With r²SCAN, we obtain for a Si vacancy near the nitrided SiO2/4H-SiC interfaces on both polar faces (0.6 Å into the 4H-SiC from interface 1, the Si face, (0001), of 4H-SiC against nitrided SiO2, at a site bonded to 3 C + 1 N) (remark: one site in one model; a metastable level in HSE06; a broken-symmetry spin state; the same calculation in HSE06 missed its lab check) an ε(-1/-2) − E_VBM, 4H-SiC of 1.63 eV.